{"formula": "USb2", "sg": "P4/nmm", "case": "P substituting for Sb (5-fold site), 1 in 16", "xc": "PBEsol", "energy of substitution [eV]": -0.35}
{"formula": "NaCdVO4", "sg": "Cmcm", "case": "Cl substituting for O (2-fold site), 1 in 16", "xc": "r2SCAN+rVV10", "remark": "doubtful: it includes the strain energy of another functional's geometry", "energy of substitution [eV]": 2.39}
{"formula": "TiMoSe3Te", "sg": "P3m1, No. 156", "case": "As substitutional on Se (site 2 of 3), site fraction 1/12", "xc": "r²SCAN", "remark": "doubtful: it includes the strain energy of another functional's geometry", "energy of substitution [eV]": 1.33}
{"formula": "Ru2FeAl", "sg": "R-3m", "case": "Mn substituting for Ru, 1 in 16", "xc": "r²SCAN", "remark": "doubtful: it includes the strain energy of another functional's geometry", "energy of substitution [eV]": 0.43}
{"formula": "W2SSeTe2", "sg": "P3m1, No. 156", "case": "Bi substitutional on Se, site fraction 1/4", "xc": "rev-vdW-DF2", "energy of substitution [eV]": 2.23}
{"formula": "Ba5Ag2Sn", "sg": "Fmmm, No. 69", "case": "Pd substitutional on Ag, site fraction 1/8", "xc": "HSE06", "energy of substitution [eV]": -0.89}
{"formula": "RbKPdBr4", "sg": "Pmmm", "case": "Ba substituting for Rb, 1 in 8", "xc": "PET-MAD-S 1.6 (machine-learned potential)", "energy of substitution [eV]": -2.75}
{"formula": "SrMnCr2O8", "sg": "P-3", "case": "V substituting for Cr, 1 in 6", "xc": "AM05", "remark": "not the ground state; doubtful: it includes the strain energy of another functional's geometry", "energy of substitution [eV]": -1.60}
{"formula": "FeAl6", "sg": "Cmcm, No. 63", "case": "Ge substitutional on Al (site 2 of 3), site fraction 1/24", "xc": "PET-OMat-S (machine-learned potential)", "energy of substitution [eV]": 0.52}
{"formula": "NaGeSb", "sg": "P63mc, No. 186", "case": "Sn substitutional on Sb, site fraction 1/8", "xc": "PBEsol", "remark": "doubtful", "energy of substitution [eV]": 0.34}
{"formula": "BaCuSn", "sg": "P4/nmm, No. 129", "case": "Sr substitutional on Ba, site fraction 1/8", "xc": "PET-MAD-S 1.6 (machine-learned potential)", "energy of substitution [eV]": 0.03}
{"formula": "La2W3O12 (lanthanum(III) tungstate)", "sg": "C2/c, No. 15", "case": "Cd substitutional on La, site fraction 1/4", "xc": "vdW-DF2", "remark": "doubtful: it includes the strain energy of another functional's geometry", "energy of substitution [eV]": 9.21}
{"formula": "HfZr2Ti3N6", "sg": "P2/m", "case": "C substituting for N (next to 4 Ti and 2 Zr), 1 in 12", "xc": "HSE06", "energy of substitution [eV]": 1.13}
{"formula": "MgHgSi2P4", "sg": "I-4", "case": "Ag substituting for Hg, 1 in 5", "xc": "r²SCAN", "energy of substitution [eV]": 0.67}
{"formula": "CsRb4I5", "sg": "R-3m, No. 166", "case": "Ba substitutional on Rb (site 2 of 2), site fraction 1/12", "xc": "r2SCAN+D3(BJ)-ATM", "remark": "doubtful: it includes the strain energy of another functional's geometry", "energy of substitution [eV]": 0.93}
{"formula": "MgIr4Zn2Ga", "sg": "P4/mmm, No. 123", "case": "Ge substitutional on Ga, site fraction 1/4", "xc": "PBEsol", "energy of substitution [eV]": -0.19}